Calculated properties

## clean (111) surface of aluminum, gain peak (mostly the antisymmetric C-H stretch of CH3 bonded to N) in the infrared difference spectrum (after less before, reacting groups only, field normal to the surface, 20 cm-1 line width) of the step SiMe3(NMe2) → SiMe3* + NMe2*, 1.1 nm² cell
r²SCAN+rVV10 results
remark: such values missed their lab check in r2SCAN+rVV10; the product may have lower forms
harmonic wavenumber: 3035 cm-1

## the aqueous cleavage of the Ge-O bond of GeH(SiH3)2-OH (a cluster model of SiGe) by H3PO4, 3 further explicit waters, etchant at 1 mol/L, associative path
ωB97M-V/SMD//B3LYP-D4 results
remark: this method missed its lab check; the change with temperature is unreliable
Gibbs energy barrier at 80 °C (largest rise from the reactants or any minimum reached first): 51.4 kJ/mol
log10 of the Eyring rate per bond in s⁻¹ (80 °C, 1 mol/L of etchant): 5.3
Gibbs energy barrier at 160 °C (largest rise from the reactants or any minimum reached first): 66.7 kJ/mol
log10 of the Eyring rate per bond in s⁻¹ (160 °C, 1 mol/L of etchant): 4.9

## the reaction SiH3CH3* → CH3* + SiH3* on Si-terminated TaSi2(10-12) precovered with 11.8 Si per nm², 1.53 nm² cell
r²SCAN+rVV10//rev-vdW-DF2 results
remark: not checked against measurements
reaction energy (each species adsorbed separately): -1.38 eV

## clean (0001) surface of ruthenium, band of the twist of CH2 bonded to C and three Ru (one mode per cell) at the reacting site after the step ZnEt2 → ZnEt* + Et*, 1.0 nm² cell
r²SCAN+rVV10 results
remark: not checked against measurements; the product may have lower forms
infrared intensity (per cell, field normal to the surface): 0.0 km/mol

## gas-phase reaction IrBr3 + NH3 → IrBr2(NH2) + HBr
CCSD(T)//PBE0-D3(BJ) results
remark: not checked against measurements; a ground state's spin is unsure; the program warned about an electronic state; the products need a change of spin; the barrier from the reactants' complex may be much higher
activation enthalpy at 298 K (one step, from separated reactants): 26.9 kJ/mol

## bare Ge(111), with adatoms and rest atoms (2×2), etch step CH3Cl(g) → CH3 (on 1 Ge) + Cl (on 1 Ge) (CH3Cl breaking its C-Cl bond), 1.66 nm² cell
rev-vdW-DF2//r²SCAN+rVV10 results
remark: not checked against measurements
adsorption energy before reaction (negative if bound): -0.35 eV
reaction energy (from the separated reactants to the product): -1.72 eV

## RuAl (ruthenium aluminide) (Pm-3m, No. 221), suspended (111)-oriented film, 1.12 nm in thickness,, 13 atomic layers, both faces Al-terminated, with 6.5 F atoms/nm² adsorbed in an ordered layer on the top face, 300 K, current along [10-1], by projection on atomic spheres
r²SCAN results
share of the ballistic conductance (layer 6 from the top, Ru): 14.6 %
share of the ballistic conductance (layer 7 from the top, Al): 0.3 %
share of the ballistic conductance (layer 8 from the top, Ru): 15.8 %
share of the ballistic conductance (layer 9 from the top, Al): 0.5 %
share of the ballistic conductance (layer 10 from the top, Ru): 14.4 %
share of the ballistic conductance (layer 11 from the top, Al): 0.6 %

## GeSe2 (amorphous), one He atom
transition-state theory on PBE0-D3(BJ) on r²SCAN+rVV10 geometries results
remark: not checked against measurements; a learned potential made the glass; uncertain by an order of magnitude or more; a real film may be far more permeable
log10 of the permeability in mol/(m s Pa) (dilute gas, 25 °C, median over 5 cells): -17.8
log10 of the permeability in mol/(m s Pa) (dilute gas, 200 °C, median over 5 cells): -16.1
log10 of the permeability in mol/(m s Pa) (dilute gas, 400 °C, median over 5 cells): -15.1

## Zr (zirconium) (P63/mmc, No. 194), Pt solute
PBEsol on r²SCAN geometries results
remark: the same calculation in r2SCAN missed its lab check on differences between solutes
equilibrium activation energy of diffusion by vacancies, from its most stable site: 3.00 eV

## wurtzite AlN (P63mc), Hf on Al's site next to Ti on Al's site, charge 0, spin 1, about C1 symmetry, nucleus: N with 2 Al at 1.82 to 1.85 Å, 1 Hf at 2.02 Å and 1 Ti at 2.02 Å, 2.02 Å from the atom with the most spin
HSE06 results
remark: the sign means little, as η is near 1
quadrupole coupling eQVzz/h of ¹⁴N: 0.65 MHz
field-gradient asymmetry η: 0.91

## polar orthorhombic (Pca21) HfO2 with N on 3.12% of the anion sites and compensating vacancies on 1.56% of the O sites, (001) film at 0% biaxial strain, Hf32O61N2 cell, uniform polarization reversal with the polar and spacer layers swapping roles
LDA results
remark: not checked against measurements
switching barrier: 72.2 meV per formula unit
energy of the reversed state relative to the start, with the dopants left in place: 34.7 meV per formula unit
spontaneous polarization (half the charge switched along c): 54.7 μC/cm²

## gas-phase silylation Pt(CH3)3Cp + SiH4 → Pt(SiH3)(CH3)2Cp + CH4
ωB97M-V//ωB97X-D3(BJ) results
remark: not checked against measurements; part of the path wasn't followed, so the barrier may be higher; a lower saddle may exist; one step's saddle wasn't found in DFT
transition-state enthalpy at 298 K (relative to the separated reactants, singlet path, step 1 of 2): 146.4 kJ/mol

## NiAl (nickel monoaluminide) (Pm-3m, No. 221), K solute, rich limits set by the pure elements or spontaneous vacancies, ignoring other compounds
RPBE on r²SCAN geometries results
remark: the same calculation in r2SCAN missed its lab check
equilibrium activation energy of diffusion by Al vacancies, from its most stable site (Ni-rich): 2.11 eV
equilibrium activation energy of diffusion by Al vacancies, from its most stable site (Al-rich): 3.31 eV

## gaseous InCl(NH2), name: amidochloroindium
G0W0@ωB97X-D3(BJ)//ωB97X-D3(BJ) results
remark: not checked against measurements
binding energy of occupied level 7 (counted from the highest, with levels of like energy grouped): 14.0 eV
binding energy of occupied level 8 (counted from the highest, with levels of like energy grouped): 14.6 eV
binding energy of occupied level 9 (counted from the highest, with levels of like energy grouped): 16.3 eV
binding energy of occupied level 10 (counted from the highest, with levels of like energy grouped): 23.7 eV
binding energy of occupied level 11 (counted from the highest, with levels of like energy grouped): 24.6 eV
binding energy of occupied level 12 (counted from the highest, with levels of like energy grouped): 25.1 eV

## elementary step Al(N(CH3)2)2(EtCp)(ads) → Al(N(CH3)2)2(ads) + EtCp(ads) on Ni2Al3(10-11) (Al termination)
harmonic transition-state theory on r²SCAN+rVV10//rev-vdW-DF2 results
remark: the same calculation in rev-vdW-DF2 missed its lab check on barriers
log10 of the backward rate constant in s⁻¹ (300 °C, per site at unit coverages): 5.4
log10 of the reaction probability per collision from the gas (300 °C): 0.0

## zincblende gallium antimonide, antimony vacancies, charge +3, no free-carrier scattering, 1e20 defects/cm³
PBEsol (partly with r²SCAN force constants) + T-matrix and Boltzmann transport results
remark: the same calculation in r2SCAN missed its lab check on dopants that give free carriers; the defect's scattering is probably a little low; the host's gap nearly or wholly closes in this functional; a lower structure may have been missed; this charge state may not be the stable one
reduction of the lattice thermal conductivity at 300 K: 72 %
added thermal resistivity at 300 K: 87 m K/kW

## bilayer of GaSe-type Ga2SSe (S-Ga-Ga-Se from the bottom) on ZrS2 in AbC AccA stacking, sites lettered from the bottom, anions in capitals, strained to a common lattice
optB86b-vdW results
remark: not checked against measurements
valence band maximum relative to the vacuum above: -5.958 eV
conduction band minimum relative to the vacuum above: -5.161 eV

## HfO2(001) (monoclinic, clean surface), ordered monolayer of the carboxylic acid C13H23F3O2 (R-COOH → RCOO* + H*, R = 12,12,12-trifluorododecyl, H* on a surface anion), 2.53 molecules per nm², 2 per cell
r²SCAN+rVV10 on rev-vdW-DF2 geometries results
remark: this kind of calculation missed its lab check; such changes were mostly too negative; the surface may rebuild to a lower form; includes a rearrangement of the surface
change in work function on coating (the step in the vacuum level, with no band bending): -0.65 eV

## O vacancy near the interface of orthorhombic HfO2(100) on amorphous SiO2, 5.0 Å into the amorphous SiO2 from interface 1, total charge +1, reaction: Si-H-Si → Si-Si + H on a nearby anion
HSE06 + transition-state theory with a kT/h prefactor results
remark: one path at one site in one model; not checked against measurements
log10 of the zero-point-corrected forward rate per second (at 125 °C): -4.8
log10 of the zero-point-corrected forward rate per second (at 400 °C): 2.7

## transition state 2 for oxidative attack of aqueous H2O2 on the Si-Si bond of the Si model cluster SiF3-SiH2F, 3 further explicit waters, etchant at 1 mol/L, multistep oxidation; at this point: H transfer
B3LYP-D4/C-PCM results
Si-Si distance (bond to the leaving group): 2.355 Å
magnitude of the imaginary frequency: 456 cm-1

## In-Zn-O in the amorphous phase (In:Zn at. ratio 1:5), Zn atom (neighbours O at 1.97, 1.98 and 2.01 Å; H at 1.58 Å; nearest metal Zn at 2.72 Å; 1.58 Å from the defect) at interstitial H (charge -1; as H on metal; nearest metals Zn at 1.6 Å, Zn at 1.8 Å, Zn at 2.2 Å, Zn at 3.3 Å and Zn at 3.3 Å)
HSE06 ΔSCF on r²SCAN geometries results
remark: not checked against measurements; a learned potential made the glass; usually not the lowest form at this charge; includes a lasting rearrangement of the glass; without the cell's charged background, about 0.2 eV higher per unit of positive charge
core-level Zn 2p binding-energy shift (relative to its element's mean in the defect-free film): 0.05 eV

## aqueous cleavage of the Si-O bond of Si(OH)3-OGe(OH)3 (a cluster model of SiGe's oxide) by HF with HCl, 3 further explicit waters, etchant at 1 mol/L, its parts already together, associative path
ωB97M-V/C-PCM//B3LYP-D4 results
remark: this method missed its lab check
Gibbs energy of the reactant complex relative to the separated reactants (25 °C): 11.8 kJ/mol
Gibbs energy of the first transition state relative to the separated reactants (Si-F forms, 25 °C): 60.5 kJ/mol
Gibbs energy of the first intermediate relative to the separated reactants (adduct, 25 °C): 20.3 kJ/mol
Gibbs energy of the second transition state relative to the separated reactants (H transfer, 25 °C): 30.4 kJ/mol
Gibbs energy of the second intermediate relative to the separated reactants (adduct, 25 °C): 11.1 kJ/mol
Gibbs energy of the third transition state relative to the separated reactants (Si-O breaks, 25 °C): 14.3 kJ/mol

## amorphous In-Ga-Zn oxide (In:Ga:Zn = 1:4:1), O atom (neighbours Ga at 1.93 Å (which has 5 O), In at 2.11 Å (6 O), In at 2.27 Å (6 O)), defect-free, quenched sample 2, 1 eV broadening, energy scale calibrated to ZnO's measured peak
r²SCAN with half a core hole results
remark: such values missed their lab check; a learned potential made the glass
onset of the O K-edge absorption (where the cross-section reaches 0.25 Mb): 531.14 eV
centroid of the O K-edge absorption (over 528 to 548 eV): 538.68 eV
peak energy of the O K-edge absorption (1st of 4 peaks): 534.0 eV
peak energy of the O K-edge absorption (2nd of 4 peaks): 538.6 eV
peak energy of the O K-edge absorption (3rd of 4 peaks): 542.7 eV
peak energy of the O K-edge absorption (4th of 4 peaks): 544.8 eV

## gas-phase dissociative electron attachment e⁻ + Mg(NH2)(NHtBu) → Mg(NH2) + NHtBu⁻
CCSD(T)//ωB97X-D3(BJ) results
remark: not checked against measurements
thermochemical threshold energy at 0 K: 2.61 eV